Simulation summary

| crystal | case | method | remark | average O 1s XPS binding-energy shift (initial-state approximation, referenced to the same atoms without the defect) [eV] |
|---|---|---|---|---|
| a-InGaZnO<sub>4</sub> (low density, 4.75 g/cc) | 7 O atoms (those within 4 Å of the defect) at interstitial H (charge -1; as H on metal; nearest metals Zn at 1.6 Å, Zn at 1.7 Å, Ga at 3.7 Å, In at 3.8 Å and Zn at 3.9 Å) | r²SCAN | not checked against measurements; a learned potential made the glass; usually not the lowest form at this charge; includes a lasting rearrangement of the glass; without the cell's charged background, about 0.2 eV higher per unit of positive charge | -0.05 |